compound; symmetry; method; remark; result
Ti4MnRh5; P4/mmm; DFT (r2SCAN); -; "reflectivity at 450 nm 49 %; reflectivity at 550 nm 46 %; reflectivity at 633 nm 47 %; reflectivity at 650 nm 48 %"
FeNiP; P-62m; DFT (r2SCAN); -; mean atomic volume 11 Å3/atom
K2NaTlP2; Ibam; r²SCAN+rVV10; -; mean atomic volume 28 Å3/atom
La3GdO4Br4; P4mm; DFT (r2SCAN); -; "conduction-band density-of-states effective mass 28 m_e; conduction band effective density of states Nc at 300 K 3.8e+21 per cm³; energy separation to the next conduction band of the same spin 0.02 eV; effective hole mass 3.1 m_e; hole DOS mass mdh 6.0 m_e; Nv at 300 K 3.7e+20 per cm³"
Nb10Si7; P-31m; DFT (r2SCAN); -; "bare intraband plasma frequency ħω_p 2.77 eV; lowest principal unscreened plasma frequency 2.72 eV; energy of the lowest plasmon mode 20.61 eV; plasmonic quality factor −ε1/ε2 at 633 nm 0.03; opaque-surface solar absorptance α_sol 42 %; daylight transmission at 10 nm thickness 24 %"
rock-salt NdSb; -; r²SCAN+rVV10; 4f levels left out; computed band gap with SOC 0.00 eV
TiCrFeGa; F-43m; DFT (r2SCAN); -; "Ti magnetic moment -0.15 μB; Cr magnetic moment 3.01 μB; Fe magnetic moment -0.10 μB; Ga magnetic moment -0.03 μB"
Pd8SnGe2; C2/m; DFT (r2SCAN); -; ΔEf -0.5 eV per atom
Sr2Co3O8; P-1; r²SCAN+U; -; "elastic stiffness constant C45 -0.7 GPa; elastic stiffness constant C46 18.3 GPa; elastic stiffness constant C56 5.3 GPa"
Hf3Zr3CoGa2; P-62m; DFT (r2SCAN); -; "saturation magnetic polarisation Js 0.060 T; P(EF) -15 %"
Mg3InBi; P-1; r²SCAN+rVV10; -; "abs(CQ) for Bi 205 MHz; highest Bi NQR frequency 33.8 MHz"
CoAsTe; Pbca; r²SCAN shifted to the HSE06 gap; -; "computed E_onset − Eg 0.22 eV; absorption threshold for vertical transitions at α = 10 μm⁻¹ 1.54 eV; direct absorption coefficient at 589 nm 44 per μm; photovoltaic efficiency limit of a 0.5 μm film from direct optical transitions 16.2 %"
RbTl(CO3)2; C2/c; DFT (r2SCAN); -; "average Rb Bader charge 0.90 e; average Tl Bader charge 1.81 e; average C Bader charge 2.35 e; average O Bader charge -1.23 e"
Pd3GaSn; P21/m; DFT (r2SCAN); -; bulk resistivity times mean free path along the axis where the product is largest 20.2 ×10⁻¹⁶ Ω m²
Cu2CdSnSe2S2; C2; DFT (r2SCAN); -; "elastic stiffness constant C11 95.3 GPa; elastic stiffness constant C12 56.4 GPa; elastic stiffness constant C13 44.3 GPa; elastic stiffness constant C22 85.1 GPa; elastic stiffness constant C23 57.2 GPa; elastic stiffness constant C33 96.1 GPa"
SrRuIrAs2; I-4m2; DFT (r2SCAN); -; mean atomic volume 20 Å3/atom
C24H28N4O14; P1; r²SCAN+rVV10; -; "conduction-band density-of-states effective mass 7.3 m_e; conduction band effective density of states Nc at 300 K 5e+20 per cm³; energy of the next conduction band above the lowest one 0.44 eV; effective hole mass 15 m_e; hole DOS mass mdh 6.9 m_e; Nv at 300 K 4.5e+20 per cm³"
Sc7As2Te2; Imm2; DFT (r2SCAN); -; "elastic stiffness constant C44 33.4 GPa; elastic stiffness constant C55 60.6 GPa; elastic stiffness constant C66 59.8 GPa"
K2MnSnBr6; R-3; hybrid DFT (HSE06); -; largest magnitude of the magnetisation integrated over one Mn-centred atomic sphere 4.54 μB
La3Rh2Cu2Ge4; Immm; DFT (r2SCAN); -; "absorption cross section per unit volume of a small sphere in water from 400 to 700 nm 17 μm²/μm³; absorption cross section per unit volume of a small sphere in water from 700 to 1350 nm 6.3 μm²/μm³"
Li3Sr3La5O12; Pm; r²SCAN with spin–orbit coupling; -; "spin splitting of the valence band 0.00 meV; conduction-band spin splitting 0.00 meV"
CaOsF6; R-3; DFT (r2SCAN); -; "dNN(Os–F) 1.95 angstrom; dNN(Ca–F) 2.26 angstrom"
ScWRu2; P4/mmm; DFT (r2SCAN); -; "imaginary part of the interband dielectric function at 0.5 eV 48; imaginary part of the interband dielectric function at 0.75 eV 29; imaginary part of the interband dielectric function at 1 eV 34; imaginary part of the interband dielectric function at 1.25 eV 25; imaginary part of the interband dielectric function at 1.5 eV 23; imaginary part of the interband dielectric function at 2 eV 36"
W6PCl17; C2; hybrid DFT (HSE06); -; computed smallest direct gap 1.49 eV